PET-OMat-S (machine-learned potential) run on Zn2SeTe [P3m1] finished: bulk modulus B = 47 GPa
SevenNet-l3i5 (machine-learned potential) run on Sn3Ag5Au4 [P3m1] finished: V/N = 19.8 Å³/atom